First-principles data

- bare W(110), C atom (in C2H6Si; bonded to 3 H and Si) of the adsorbed product of the step SiMe3* → SiMe2* + Me* (earlier: SiMe3(NMe2) dissociates at its bond to NMe2), coverage 0.88 per nm²: RPBE ΔSCF on r2SCAN+rVV10 geometries (remark: not checked against measurements; the product may have lower forms) shift in carbon 1s binding energy, after adding the work function of the surface without adsorbate, from that of C bonded to 3 H and one Si in N,N-dimethyltrimethylsilylamine vapour -1.04 eV
- gas-phase dissociative electron attachment e⁻ + TaCl3(NMe2) → TaCl3 + NMe2⁻: r2SCAN-D4//ωB97X-D3(BJ) (remark: not checked against measurements; a ground state's spin is unsure) thermodynamic threshold (T = 0 K) 3.28 eV
- amorphous In-Zn oxide (In:Zn = 1:1), In atom (with a share of the trapped electrons; neighbours O at 2.04, 2.15, 2.29 and 2.29 Å; nearest metal Zn at 2.96 Å; 1.92 Å from the defect) at an O vacancy (charge 0; the missing O was bonded to 4 In; nearest metals In at 1.9 Å, In at 2.1 Å, In at 2.2 Å, In at 2.4 Å and Zn at 3.5 Å): HSE06 ΔSCF on r2SCAN geometries (remark: not checked against measurements; a learned potential made the glass; it may ionize in a larger cell) indium 3d core-level binding energy minus its mean value in the film without defects -0.78 eV
- amorphous In-Ga-Zn oxide (In:Ga:Zn = 2:1:3), Zn atom (neighbours O at 1.92, 1.98, 2.01 and 2.04 Å; H at 1.70 Å; nearest metal Ga at 3.03 Å; 1.7 Å from the defect) at interstitial H (charge 0; as H on metal; nearest metals Zn at 1.7 Å, In at 2.0 Å, Zn at 2.8 Å, Zn at 2.9 Å and Zn at 3.0 Å): DFT (r2SCAN) (remark: a learned potential made the glass; the structure isn't a minimum in HSE06; this form is never the stable one in HSE06) s-orbital spin population in the atom's PAW sphere -0.013 electrons, p-electron spin moment of the atom within its PAW sphere -0.006 electrons, local d spin magnetization in the PAW sphere 0.083 electrons
- an adlayer of Cp on Co/Si-terminated CoSi(100), 1.17 nm² cell: r2SCAN+rVV10//rev-vdW-DF2 (remark: not checked against measurements; the slab's lower magnetic state isn't used) mean energy of formation per adsorbate from CH4(g) and H2(g) at 0.9 per nm² 5.42 eV, mean energy of formation per adsorbate from CH4(g) and H2(g) at 1.7 per nm² 5.45 eV, mean energy of formation per adsorbate from CH4(g) and H2(g) at 2.6 per nm² 5.57 eV, mean energy of formation per adsorbate from CH4(g) and H2(g) at 3.4 per nm² 5.75 eV, mean energy of formation per adsorbate from CH4(g) and H2(g) at 4.3 per nm² 6.10 eV, mean energy of formation per adsorbate from CH4(g) and H2(g) at 5.1 per nm² 6.63 eV
- reaction cyclo[CH2CH2CH2CHCH]* → cyclo[CH2CH2CHCHCH]* + H* on Al-terminated RuAl(100): harmonic transition-state theory on RPBE//rev-vdW-DF2 base-10 logarithm of the forward reaction rate constant in s⁻¹ at 200 °C 4.1, base-10 logarithm of the forward reaction rate constant in s⁻¹ at 300 °C 5.7, base-10 logarithm of the forward reaction rate constant in s⁻¹ at 400 °C 6.8, common logarithm of the rate constant of the back reaction in s⁻¹ per site, at 300 °C and unit coverages 6.7, log10 of the reactive uptake coefficient per gas-surface collision at T = 300 °C -10.5
- isolated system of one neutral chlorine atom and one neutral niobium atom, lowest-lying state found, unrestricted orbitals: scalar-relativistic r2SCAN (remark: spin-contaminated, so the true ground state's may differ) 2M_S at R = 1.3 Å 0.00, 2M_S at R = 1.4 Å 0.00, 2M_S at R = 1.5 Å 0.00, 2M_S at R = 1.6 Å 0.00
- polar Pca2₁ phase of Hf0.5Zr0.5O2 with 6.25 cat.% Sc and compensating vacancies on 1.56% of O sites, uniform cation-plane-crossing switching path through Pbcm (oxygen crosses), (111) film, ε_biax = +3%, one quasirandom Hf15Zr15Sc2O63 cell: r2SCAN+rVV10 mean anion displacement relative to the cations 0.803 Å, effective charge per anion over the polarisation reversal path -2.02 e
- molybdenum (110) (clean starting surface, added hydrogen coverage 4.8 nm⁻²), recoil ejection of Mo from the surface, kick along the outward normal to the Mo atom, which has 10 Mo-Mo and 2 Mo-H bonds to the surface and lies 1.10 Å below the highest atom, 0.84 nm² cell at 0 K, one trajectory after a recoil of 8.122 eV: r2SCAN molecular dynamics height of the Mo atom above its initial position at 139.39 fs 3.51 Å, height of the Mo atom above its initial position at 181.19 fs 4.01 Å
- amorphous In-Ga-Zn oxide (In:Ga:Zn = 1:3:2), O atom (bonded to 2 Ga and 1 Zn; 3.61 Å from the defect) at an O vacancy (charge +2; the missing O was bonded to 1 In, 1 Ga and 1 Zn; nearest metals Zn at 1.7 Å, Ga at 2.0 Å, In at 2.3 Å, Ga at 2.6 Å and Ga at 2.8 Å): LAK on r2SCAN geometries (remark: such values missed their lab check; a learned potential made the glass) ¹⁷O quadrupole coupling C_Q (eQV_zz/h) 3.95 MHz
- ordinary Si–Si bond in the vicinity of the interface of nitrided SiO2 with (001) silicon, 1.2 Å into the Si from interface 1, total charge 0, reaction: Si-Si + HCl → Si-Cl + H-Si: r2SCAN+rVV10 + transition-state theory with a kT/h prefactor (remark: one path at one site in one model; a route with other bond changes is lower; more than one step, with one saddle converged; not checked against measurements) log₁₀ of the forward reaction rate (s⁻¹) including zero-point energy at 125 °C -6.2, log₁₀ of the forward reaction rate (s⁻¹) including zero-point energy at 400 °C 1.8, log10(k_rev/s⁻¹) with zero-point energy correction at 125 °C -6.8, log10(k_rev/s⁻¹) with zero-point energy correction at 400 °C 1.5
- InGaZnO4 (P2/m), Hg at the Ga position (Hg_Ga), cation-ordered cell, minimum-energy defect configuration for every charge state: DFT (r2SCAN) (remark: the supercell may bias an open shell's anisotropy; not checked against measurements) lowest principal value of the force dipole tensor at defect charge q = 0 (positive when it dilates the crystal) 11.1 eV, median of the three elastic dipole tensor eigenvalues for the defect with charge 0 (positive when the crystal tends to expand) 13.2 eV, largest eigenvalue of the defect force-dipole tensor at charge 0 (positive when the defect expands the lattice) 14.5 eV
- Ta5N6 (P63/mcm), r2SCAN-relaxed structure: LAK + Boltzmann transport with a constant mean free path (remark: not checked against measurements) three-axis average of the transverse orbital MR at a field-mean free path product of 100 T nm 2.2 %, three-axis average of the transverse orbital MR at a field-mean free path product of 1000 T nm 39 %, longitudinal orbital MR ratio [ρ(B) − ρ(0)]/ρ(0) at Bℓ = 100 T nm, three-axis mean 1.0 %, longitudinal orbital MR ratio [ρ(B) − ρ(0)]/ρ(0) at Bℓ = 1000 T nm, three-axis mean 16 %
- gas-phase ion-pair formation e⁻ + ScCl2(SMe) → ScCl2⁺ + SMe⁻ + e⁻: CCSD(T)//ωB97X-D3(BJ) (remark: not checked against measurements) thermodynamic threshold (T = 0 K) 9.13 eV
- CuAl2 (I4/mcm), freestanding nanowire (growth direction [110], diameter 1.48 nm), 102-atom Al68Cu34 repeat unit: PBEsol on rescaled r2SCAN geometries (remark: not checked against measurements) energy per atom relative to the bulk crystal at 0 K 0.362 eV atom⁻¹, excess energy per unit nominal surface area at 0 K 1.49 J m⁻²
- Mg/Ti co-substituted wurtzite AlN with cation-site fractions of 8.33% Mg and 8.33% Ti, (0001) film, 0% biaxial strain, Al40Mg4Ti4N48 SQS cell, homogeneous polarization switching via the h-BN-like structure: DFT (r2SCAN) (remark: the same calculation in r2SCAN+rVV10 missed its lab check; real films switch at far lower fields) ideal coercive field from the steepest point of the switching energy profile, forward 30.8 MV/cm, E_c (intrinsic, max. path slope, backward) 29.7 MV/cm